First-principles data

Q: What does PET-MAD-S 1.6+D3(BJ) (machine-learned potential) give for orthorhombic SbAsS3 (Pmn2_1) (remark: doubtful: the cell and its end members may not have kept one structure)?
A: The energy of mixing from Sb2S3 and As2S3 in the Pnma structure is 14.54 meV/atom.